Calculated properties

(11-20)-oriented 180° domain wall in CuBr with the wurtzite structure, the armchair inversion boundary; r2SCAN+rVV10; average length of the bonds formed by Cu within a ferroelectric domain 2.432 Å; mean Cu bond length at the domain wall 2.490 Å; average Cu bond length at the saddle point of domain-wall motion 2.470 Å